DFT results

When an Al–La defect pair (AlHf–LaHf) in ordered Hf<sub>0.5</sub>Zr<sub>0.5</sub>O<sub>2</sub> (#7) (polar orthorhombic phase, Hf and Zr in alternate (001) planes, charge -1, spin 1/2, about C1 symmetry, nucleus: Zr with 7 O at 2.06 to 2.29 Å, 3.55 Å from the atom with the most spin) is calculated with HSE06 (remark: this charge is never the stable one), the quadrupole coupling eQVzz/h of ⁹¹Zr is -27.7 MHz, the field-gradient asymmetry η is 0.60, the net spin on the atom (in its Voronoi cell) is -0.002 electrons, the net s spin on the atom (in its PAW sphere) is -0.001 electrons and the net d spin on the atom (in its PAW sphere) is -0.002 electrons.

We ran PBEsol on HSE06 geometries on a C–Ga defect pair (CO–GaZr) in monoclinic zirconia (charge 0, spin 1/2, on the O site with 3 Zr at a mean 2.09 Å, about C1 symmetry, nucleus: Zr with 7 O at 2.04 to 2.35 Å, 3.32 Å from the atom with the most spin) (remark: this charge is never the stable one) and found that its quadrupole coupling eQVzz/h of ⁹¹Zr is 33.3 MHz and its net spin on the atom (in its Voronoi cell) is 0.015 electrons.